Simulation summary

Task: estimate the r2SCAN+rVV10 result for GaAsO4 (space group Imma).
Answer: shear modulus G 70 GPa and Young's modulus 174 GPa

Task: estimate the r²SCAN result for VNb5Ge5 (space group I222).
Answer: shear modulus G 96 GPa and Young's modulus 245 GPa

Q: What does r2SCAN+rVV10 give for SiO2 (space group C2/m)?
A: The shear modulus G is 15 GPa and the Young's modulus is 34 GPa.
When SiO2 (amorphous) is measured, the Young's modulus is 70 GPa (293 K). When SiO2 (amorphous, silica glass) is measured, the shear modulus is 31.2 GPa.

Q: What does r²SCAN give for Zr32N43 (space group C2/m)?
A: The shear modulus G is 106 GPa and the Young's modulus is 266 GPa.